Task: estimate the r2SCAN+rVV10 result for Ba2OsH6 (#225).
Answer: volume per atom 14 Å3/atom

Q: What does DFT (r2SCAN) give for Ba2Sr2Ti3GeO12 (#224)?
A: The volume per atom is 12 Å3/atom.

Q: What does r2SCAN+rVV10 give for NaBePdBr5 (#6)?
A: The computed band-gap energy is 1.1 eV.

Task: estimate the r2SCAN+rVV10 with independent particles and HSE06's gap, at 589 nm result for GeSiP2 (#156).
Answer: optical birefringence at λ = 589 nm (provided ħω is below the direct bandgap) 0.150 and refractive index n at 589 nm (below the direct band gap) 3.46

Q: What does r2SCAN+rVV10 give for AgTmGe2Se4 (#8)?
A: The potential well depth ΔE of the polar state is 20.7 meV per atom and the polarisation reversal barrier is 20.7 meV per atom.

Q: What does PBEsol, Reuss's bound at 300 K give for Tm2Cd6Zn (#12)?
A: The PBEsol-calculated K_Reuss at 300 K is 67.4 GPa.

Task: estimate the DFT (r2SCAN) result for CsSrBiO3 (#186).
Answer: ΔE_f -1.9 eV per atom

Q: What does hybrid DFT (HSE06) give for CuHgSBr (#51)?
A: The computed band-gap energy is 1.9 eV.

Task: estimate the r2SCAN+D4 result for LiBiTe2 (#8).
Answer: mass per unit volume 6.44 g/cm3 and energy relative to competing phases 53 meV per atom

Q: What does G0W0 from HSE06 with spin-orbit coupling give for NaTlO (#11) (start: HSE06)?
A: The computed band-gap energy is 2.4 eV.

Task: estimate the r2SCAN+rVV10 result for BaSnTe2 (R-3m).
Answer: magnetic moment per atom 0.0 μ_B/atom

Task: estimate the r2SCAN+rVV10 result for Rb3(CO3)F (R3m).
Answer: mass per unit volume 3.80 g/cm3 and cohesive energy (E_coh) 4.59 eV per atom

Q: What does DFT (r2SCAN) give for Ag2ZnF4 (#139) (remark: without LO-TO splitting)?
A: The maximum zone-center phonon frequency (no LO-TO splitting) is 485 cm^-1.

Task: estimate the r2SCAN+rVV10 result for LaPdSb2 (#129).
Answer: mass per unit volume 7.91 g/cm3, energy relative to competing phases 7 meV per atom, cohesive energy (E_coh) 4.53 eV per atom and density of states at the Fermi energy 0.70 per eV per atom

Task: estimate the r2SCAN+rVV10 result for Na2BeSe2 (#72).
Answer: mass per unit volume 3.41 g/cm3, energy relative to competing phases -21 meV per atom and cohesive energy (E_coh) 3.46 eV per atom

Task: estimate the DFT (r2SCAN) result for Ca3Mg3W2O12 (#146).
Answer: computed band-gap energy 3.5 eV

Task: estimate the DFT (r2SCAN) result for CaNb2O4 (#57).
Answer: ΔE_f -2.9 eV per atom

Task: estimate the DFT (r2SCAN) result for WGaGe2 (#136).
Answer: ΔE_f 0.1 eV per atom

Q: What does DFT-PBEsol give for Li2PdIn (F-43m)?
A: The electron-phonon resistivity at 300 K along the direction of highest conductivity is 8.23 uOhm cm, the ratio of the largest to the smallest principal resistivity is 1.00, the resistivity due to phonon scattering at 77 K, calculated with Ziman's formula is 1.46 uOhm cm, the phonon-limited temperature coefficient of resistivity α (300 K) is 0.366 % per K, the τ_Drude(300 K) is 11.4 fs and the unscreened plasma energy ħω_p calculated with the PBEsol functional is 7.22 eV.

Q: What does DFT (r2SCAN) give for Ti2Ir2ZnSn2 (#115)?
A: The volume per atom is 17 Å3/atom.

Q: What does r2SCAN+rVV10 give for NaZn2Cl5 (#4)?
A: The ΔE_f is -1.6 eV per atom.

Task: estimate the DFT (r2SCAN) result for YRh3C (Pm-3m).
Answer: mass per unit volume 9.49 g/cm3, energy relative to competing phases 13 meV per atom and density of states at the Fermi energy 0.09 per eV per atom

Task: estimate the DFT (r2SCAN) result for HfReOs (#74).
Answer: ΔE_f -0.4 eV per atom

Task: estimate the r2SCAN+rVV10 result for Ac2O2Te (#164).
Answer: m_e* 0.43 mₑ